Computed values

When O2(ad) → 2 O(ad) on the dmbd-precovered Ru(10-15) surface, 1.2 dmbd per nm² (1.69 nm² cell, dmbd: 2,3-dimethylbutadiene) is calculated with rev-vdW-DF2 (remark: this method missed its lab check on clean surfaces' barriers; the clean surface's value is doubtful; the clean surface's cell may differ in width), the TS energy shift, covered minus clean surface, gas-referenced is -0.07 eV.
When the reaction Rh(Me-amd)(CO)2* → Rh(CO)2* + Me-amd* on Rh(111) precovered with 7.6 CO per nm² (1.57 nm² cell, Me-amd: N,N'-dimethylacetamidinate) is calculated with RPBE//rev-vdW-DF2 (remark: it binds differently on the clean surface), the TS energy shift, covered minus clean surface, gas-referenced is 2.08 eV.
When the reaction AlH3(N(CH3)3)* → AlH3* + N(CH3)3* on Mo(110) precovered with 2.3 (Cp) per nm² (supercell area of 1.75 nm²) is calculated with RPBE//rev-vdW-DF2 (remark: the clean surface was searched harder than the layer; the clean surface's cell may differ in width), the TS energy shift, covered minus clean surface, gas-referenced is 0.03 eV.